Simulation summary

When the (010) surface plane of NbFeGe (space group Amm2) (top layer NbFeGe, then Fe) is calculated with r2SCAN, the workfunction is 4.3 eV.
We ran r2SCAN on the (112) surface of Eu3Pd4As4 (space group Pmmm) (ending in As over As and EuPd) and found that its workfunction is 3.8 eV.
We ran r2SCAN on the (011) surface plane of Y4Rh3Zn (space group Pmmm) (top layer Rh (out of YRh), then YZn) and found that its workfunction is 3.6 eV.
We ran r2SCAN on the (001) surface of LaPtGa2Ge (space group I4mm) (ending in half a plane of La over Ge) and found that its workfunction is 3.1 eV.
When the (100) surface plane of L21 Rh2MnGe (top layer half a layer of MnGe, then 2 Rh) is calculated with r2SCAN, the workfunction is 4.0 eV.
When the (100) surface plane of SrNb4O6 (space group P4/mmm) (top layer Nb3O3, then SrNbO3) is calculated with r2SCAN, the workfunction is 2.9 eV.
We ran r2SCAN on the (001) surface of Ba8NiPdAu2 (space group P2/m) (ending in 2 Ba over 2 Au) and found that its workfunction is 2.3 eV.
When the (010) surface plane of Tb3MnB7 (space group Cmcm) (top layer 2 B, then Tb) is calculated with r2SCAN, the workfunction is 3.1 eV.
When the (101) surface plane of Zr2Cu2Si2AsP (space group P4mm) (top layer half a layer of As, then CuSi) is calculated with r2SCAN, the workfunction is 4.7 eV.
When the (110) surface plane of Ca2Pt6B (space group Fm-3m) (top layer 2 Pt, then Ca2Pt2B) is calculated with r2SCAN, the workfunction is 4.3 eV.
We ran r2SCAN on the (101) surface plane of YCoNiSi2 (space group I-4m2) (top layer Ni, then Si) and found that its workfunction is 4.9 eV.
We ran r2SCAN on the (110) surface plane of ZrW4O12 (space group I4/mmm) (top layer 4 O, then ZrW2O2) and found that its workfunction is 5.8 eV.
When the (110) surface of L12 YPd3 (space group Pm-3m) (ending in half a plane of Pd over YPd) is calculated with r2SCAN, the workfunction is 4.0 eV.
We ran r2SCAN on the (131) surface plane of Ti6N5 (space group C2/m) (top layer Ti6N5, then Ti6N5) and found that its workfunction is 2.9 eV.
We ran r2SCAN on the (110) surface plane of SrMg4Ag2 (space group P42/mnm) (top layer half a layer of Mg, then Mg2Ag) and found that its workfunction is 3.6 eV.
When the (10-11) surface plane of MoN (space group P63/mmc) (top layer Mo, then N, N, Mo and N) is calculated with r2SCAN, the workfunction is 4.7 eV. In the lab, MoN (phase not stated) shows a work function of 5.33 eV (capacitor top electrode material).